DFT results

According to transition-state theory on ωB97M-V//r2SCAN+rVV10, tetrakis(dimethylamido)hafnium adsorbed on a full inhibitor layer of bis(dimethylamino)dimethylsilane (bound by SiMe2(NMe2)2 + H* → SiC4H12N* + C2H7N; 0.7 per nm²) on model SiOCH: methylated a-SiO2, 2.8 Si-CH3 nm⁻², 1.4 OH nm⁻² (1.45 nm² surface unit cell) (remark: not checked against measurements; one patch of a glass that a learned potential made; the slab may have a lower form; with estimated vibrations) has an Arrhenius E_des for intact molecular desorption at 250 °C of 0.81 eV, a common logarithm of k_des in s⁻¹ for the molecularly adsorbed species leaving intact at 150 °C of 9.4, a common logarithm of k_des in s⁻¹ for the molecularly adsorbed species leaving intact at 250 °C of 11.3 and a common logarithm of k_des in s⁻¹ for the molecularly adsorbed species leaving intact at 350 °C of 12.5.
According to transition-state theory on optB88-vdW//r2SCAN+rVV10, (cyclopentadienyl)trimethoxohafnium adsorbed on a full inhibitor layer of aniline (bound by aniline → C6H6N* + ½ H2; 2.0 per nm²) on bare tungsten(110) (1.48 nm² surface unit cell) (remark: not checked against measurements; with estimated vibrations) has an Arrhenius E_des for intact molecular desorption at 250 °C of 1.07 eV, a common logarithm of k_des in s⁻¹ for the molecularly adsorbed species leaving intact at 150 °C of 5.6, a common logarithm of k_des in s⁻¹ for the molecularly adsorbed species leaving intact at 250 °C of 8.0 and a common logarithm of k_des in s⁻¹ for the molecularly adsorbed species leaving intact at 350 °C of 9.7.
According to transition-state theory on r2SCAN+rVV10, tetrakis(ethylmethylamido)hafnium adsorbed on (0001) surface of β-Si3N4 with 6.0 OH and 6.0 NH groups per square nanometre (1.50 nm² surface unit cell) (remark: not checked against measurements; the slab has a lower form) has an Arrhenius E_des for intact molecular desorption at 250 °C of 1.03 eV, a lg(A/s⁻¹) for desorption of the undissociated molecule, T = 250 °C of 20.3, a common logarithm of k_des in s⁻¹ for the molecularly adsorbed species leaving intact at 150 °C of 8.0, a common logarithm of k_des in s⁻¹ for the molecularly adsorbed species leaving intact at 250 °C of 10.3, a common logarithm of k_des in s⁻¹ for the molecularly adsorbed species leaving intact at 350 °C of 11.9 and a common logarithm of k_des in s⁻¹ for the molecularly adsorbed species leaving intact at 450 °C of 13.0.
According to transition-state theory on r2SCAN+rVV10, Hf(NO3)4 adsorbed on a full inhibitor layer of butanethiol (bound by BuSH → C4H9S* + ½ H2; 5.7 per nm²), less one molecule per cell, on bare ruthenium(0001) (1.57 nm² surface unit cell) (remark: not checked against measurements; the adsorbed precursor is ionized, so this holds only at about one per cell; with estimated vibrations) has an Arrhenius E_des for intact molecular desorption at 250 °C of 0.92 eV, a lg(A/s⁻¹) for desorption of the undissociated molecule, T = 250 °C of 17.7, a common logarithm of k_des in s⁻¹ for the molecularly adsorbed species leaving intact at 150 °C of 6.6, a common logarithm of k_des in s⁻¹ for the molecularly adsorbed species leaving intact at 250 °C of 8.8 and a common logarithm of k_des in s⁻¹ for the molecularly adsorbed species leaving intact at 350 °C of 10.2.
At the transition-state theory on rev-vdW-DF2//r2SCAN+rVV10 level, 1,2,4-triazole adsorbed on amorphous HfO2 with 6.7 OH per nm² (1.19 nm² cell) (remark: not checked against measurements; one patch of a glass that a learned potential made) shows an Arrhenius E_des for intact molecular desorption at 250 °C of 1.19 eV, a common logarithm of k_des in s⁻¹ for the molecularly adsorbed species leaving intact at 150 °C of 3.1, a common logarithm of k_des in s⁻¹ for the molecularly adsorbed species leaving intact at 250 °C of 5.8, a common logarithm of k_des in s⁻¹ for the molecularly adsorbed species leaving intact at 350 °C of 7.7 and a common logarithm of k_des in s⁻¹ for the molecularly adsorbed species leaving intact at 450 °C of 9.0.
According to transition-state theory on rev-vdW-DF2//r2SCAN+rVV10, MoOF4 adsorbed on amorphous WO3 with 4.1 OH/nm² (model of the native oxide on W) (1.46 nm² surface unit cell) (remark: not checked against measurements; one patch of a glass that a learned potential made) has an Arrhenius E_des for intact molecular desorption at 250 °C of 0.67 eV, a common logarithm of k_des in s⁻¹ for the molecularly adsorbed species leaving intact at 150 °C of 9.0, a common logarithm of k_des in s⁻¹ for the molecularly adsorbed species leaving intact at 250 °C of 10.6, a common logarithm of k_des in s⁻¹ for the molecularly adsorbed species leaving intact at 350 °C of 11.6 and a common logarithm of k_des in s⁻¹ for the molecularly adsorbed species leaving intact at 450 °C of 12.3.
At the transition-state theory on HSE06-D3(BJ)//r2SCAN+rVV10 level, bis(ethylcyclopentadienyl)ruthenium adsorbed on a full inhibitor layer of acetylacetone (enol) (bound by Hacac + OH* → C5H7O2* + H2O; 2.0 per nm²), less one molecule per cell, on amorphous TiO2 with 4.1 OH per 100 Å² of surface (1.46 nm² surface unit cell) (remark: not checked against measurements; one patch of a glass that a learned potential made; with estimated vibrations) shows an Arrhenius E_des for intact molecular desorption at 250 °C of 1.05 eV, a common logarithm of k_des in s⁻¹ for the molecularly adsorbed species leaving intact at 150 °C of 5.7, a common logarithm of k_des in s⁻¹ for the molecularly adsorbed species leaving intact at 250 °C of 8.1 and a common logarithm of k_des in s⁻¹ for the molecularly adsorbed species leaving intact at 350 °C of 9.8.
According to transition-state theory on rev-vdW-DF2//r2SCAN+rVV10, methoxo(methyl)bis(methylcyclopentadienyl)hafnium adsorbed on TiN (100), bare (1.16 nm² surface unit cell) (remark: not checked against measurements) has an Arrhenius E_des for intact molecular desorption at 250 °C of 0.97 eV, a common logarithm of k_des in s⁻¹ for the molecularly adsorbed species leaving intact at 150 °C of 8.9, a common logarithm of k_des in s⁻¹ for the molecularly adsorbed species leaving intact at 250 °C of 11.1 and a common logarithm of k_des in s⁻¹ for the molecularly adsorbed species leaving intact at 350 °C of 12.6.